Calculated properties

| crystal | system | theory | remark | result |
|---|---|---|---|---|
| pristine Ru(0001) | bis(cyclopentadienyl)ruthenium adsorbed on a full inhibitor layer of trimethoxy(propyl)silane (bound by Si(nPr)(OMe)3 → SiC6H15O3* + ½ H2; 1.9 per nm²), supercell area 1.57 nm², p<sub>gas</sub> = 10 Pa | transition-state theory on rev-vdW-DF2//r²SCAN+rVV10 | not checked against measurements; with estimated vibrations | log10(equilibrium coverage) of the molecularly adsorbed species at 250 °C, as a fraction of sites and with reactions neglected -7.2 |
| methylated amorphous SiO<sub>2</sub> as a model for SiOCH, with 2.8 Si–CH<sub>3</sub> nm⁻² and 1.4 OH nm⁻² | tetrakis(dimethylamido)hafnium adsorbed on a full inhibitor layer of acetic acid (bound by AcOH + OH* → C2H3O2* + H2O; 0.7 per nm²), supercell area 1.45 nm², p<sub>gas</sub> = 10 Pa | transition-state theory on HSE06-D3(BJ)//r²SCAN+rVV10 | not checked against measurements; one patch of a glass that a learned potential made; the slab may have a lower form; with estimated vibrations | log10(equilibrium coverage) of the molecularly adsorbed species at 250 °C, as a fraction of sites and with reactions neglected -7.1 |
| bare W(110) | SiH2I2 adsorbed on a full inhibitor layer of (dimethylamino)trimethylsilane (bound by SiMe3(NMe2) → SiC5H14N* + ½ H2; 2.0 per nm²), 1.48 nm² cell, gas at 10 Pa | transition-state theory on r²SCAN+rVV10 | not checked against measurements; with estimated vibrations | log10(equilibrium coverage) of the molecularly adsorbed species at 400 °C, as a fraction of sites and with reactions neglected -10.7 |
| bare TiN(100) | MoO2Cl2 adsorbed on a full inhibitor layer of butylphosphonic acid (bound by BuPO3H2 → PC4H10O3* + ½ H2; 5.6 per nm²), less one molecule per cell,, 1.78 nm² cell, gas at 10 Pa | transition-state theory on rev-vdW-DF2//r²SCAN+rVV10 | not checked against measurements; the adsorbed precursor is ionized, so this holds only at about one per cell; with estimated vibrations | log10(equilibrium coverage) of the molecularly adsorbed species at 400 °C, as a fraction of sites and with reactions neglected -9.0 |
| a-Si<sub>3</sub>N<sub>4</sub> with 4.3 NH<sub>2</sub>/nm² and 4.3 NH/nm² | bis(cyclopentadienyl)ruthenium adsorbed on a full inhibitor layer of acetic acid (bound by AcOH + NH2* → C2H3O2* + NH3; 4.3 per nm²), less one molecule per cell,, supercell area 1.16 nm², p<sub>gas</sub> = 10 Pa | transition-state theory on ωB97M-V//r²SCAN+rVV10 | not checked against measurements; one patch of a glass that a learned potential made; the slab has a lower form; with estimated vibrations | log10(equilibrium coverage) of the molecularly adsorbed species at 250 °C, as a fraction of sites and with reactions neglected -3.7 |
| amorphous Al<sub>2</sub>O<sub>3</sub> surface with an OH density of 7.2 nm⁻² | MoOF4 adsorbed on a full inhibitor layer of aniline (bound by aniline + OH* → C6H6N* + H2O; 4.5 per nm²), less one molecule per cell,, supercell area 1.11 nm², p<sub>gas</sub> = 10 Pa | transition-state theory on rev-vdW-DF2//r²SCAN+rVV10 | not checked against measurements; one patch of a glass that a learned potential made; the adsorbed precursor has a lower state, perhaps behind a barrier; the slab has a lower form; with estimated vibrations | log10(equilibrium coverage) of the molecularly adsorbed species at 400 °C, as a fraction of sites and with reactions neglected -7.8 |
| AlN(0001) surface terminated by NH<sub>2</sub> on three quarters of the top Al and by NH<sub>3</sub> on the remaining quarter | trichloro(cyclopentadienyl)hafnium adsorbed, supercell area 1.00 nm², p<sub>gas</sub> = 10 Pa | transition-state theory on HSE06-D3(BJ)//r²SCAN+rVV10 | not checked against measurements; the polar slab has an unscreened field | log10(equilibrium coverage) of the molecularly adsorbed species at 250 °C, as a fraction of sites and with reactions neglected -7.3 |
| bare Cu(111) | butanoic acid adsorbed, 0.88 nm² cell, gas at 10 Pa | transition-state theory on rev-vdW-DF2//r²SCAN+rVV10 | this method missed its lab check on desorption | log10(equilibrium coverage) of the molecularly adsorbed species at 250 °C, as a fraction of sites and with reactions neglected -7.5 |